First-principles data

TaVCN (P63mc) was studied in GGA-PBEsol, where its room-temperature resistivity equals 35.4 μΩ cm.

Lu₃GeSe₂ (Immm) was studied in PET-OMAD-S (machine-learned potential), where its volume equals 22.5 Å3/atom.